Calculated properties

crystal  system  method  remark  ⁶⁷Zn quadrupole coupling constant (C_Q) [MHz]
amorphous InGaZnO4 (cooled at 270 K/ps)  Zn atom (bonded to 4 O at 1.92 to 2.15 Å), defect-free, quenched sample 1  r2SCAN with semicore states  such values missed their lab check; a learned potential made the glass  28.5